First-principles data

BaWO4 (space group C2/c), Pd(W) defect, 1 in 4 by hybrid DFT (HSE06) => lattice parameter a 5.637 Å, c-axis lattice parameter 12.80 Å, mean distance between the dopant and its 4 nearest neighbours 1.792 Å, volumetric strain based on volume per atom -0.074 %